Calculated properties

formula & symmetry & functional & remark & result \\
\hline
monoclinic Fe3RuPt8 & #12 & DFT (PBEsol) & not the ground state & D_calc 17.95 g/cm3; average nearest-neighbour interatomic distance 2.642 Å; unit-cell parameter a 7.649 Å; b-axis lattice constant 7.670 Å; lattice parameter c 6.075 Å; lattice parameter β (conventional cell) 108.3 ° \\
tetragonal BaMgCu & #129 & DFT (r2SCAN) & - & D_calc 4.106 g/cm3; average nearest-neighbour interatomic distance 2.952 Å; unit-cell parameter a 4.356 Å; lattice parameter c 9.597 Å; mean distance d_avg of the 4 nearest atoms from the Cu site 2.734 Å \\